Computed values

We ran r2SCAN+U on K$_{13}$Fe$_{17}$O$_{32}$ (space group I$\bar{4}$) and found that its largest atomic moment is 3.82 μB, its magnetisation is 0.06 T and its lead of parallel spins over the best other order is -325 meV per magnetic atom.
We ran r2SCAN+rVV10 on BeP2 (space group I-42d) and found that its formation energy is -0.26 eV per atom.
When Ni$_{2}$Pd$_{3}$ (space group P4/nmm) is calculated with DFT-PBEsol, the largest atomic moment is 0.90 μB, the magnetisation is 0.44 T, the size of the spin polarisation at Fermi level is 74 % and the lead of parallel spins over the best other order is 6 meV per magnetic atom.
We ran r2SCAN+rVV10 on BiSe$_{2}$ (space group C2/m) and found that its formation energy is -0.35 eV per atom.